{"compound": "β-Ga2O3", "system": "Te substituting for O, charge +1, spin 1/2, on the O site with 3 Ga at a mean 1.91 Å, about Cs symmetry, nucleus: Ga with 4 O at 1.82 to 1.89 Å, 3.12 Å from the atom with the most spin, mean of 2 alike", "method": "DD-PBE0 on HSE06 geometries", "remark": "this charge is never the stable one", "⁶⁹Ga quadrupole coupling constant [MHz]": 18.4, "Voronoi spin population of the atom [electrons]": 0.009}
{"compound": "wurtzite GaN", "space_group": "P63mc", "system": "Al on Ga's site next to Li on Ga's site, charge 0, spin 1, about C1 symmetry, nucleus: Ga with 4 N at 1.92 to 1.96 Å, 1.96 Å from the atom with the most spin", "method": "DFT-HSE06", "⁶⁹Ga quadrupole coupling constant [MHz]": 15.9, "quadrupolar asymmetry parameter ηQ": 0.39, "Voronoi spin population of the atom [electrons]": -0.005, "net s-electron spin within the atom's projector augmented-wave sphere [electrons]": -0.005, "p contribution to the site's PAW-sphere spin magnetisation [electrons]": -0.010, "d-projected spin magnetization within the atom's PAW sphere [electrons]": 0.010}